First-principles data

Q: What does DSH give for AsCl3 (R-3)?
A: The computed band gap is 7.00 eV.

Task: estimate the r2SCAN result for HfNi7 (P-6m2) (+1.2% shear strain between [1-100] and [0001]).
Answer: computed band gap 0.00 eV